A S dopant on a N site in beta-silicon nitride (-1 charged defect at the 2c N site on the threefold rotation axis) was studied in r2SCAN, where its on-site force constant of S along the softest direction equals 8.4 eV/Å², its middle eigenvalue of the on-site force-constant matrix of S equals 22.6 eV/Å² and its on-site spring constant k_max of sulfur in the direction of greatest stiffness equals 28.8 eV/Å².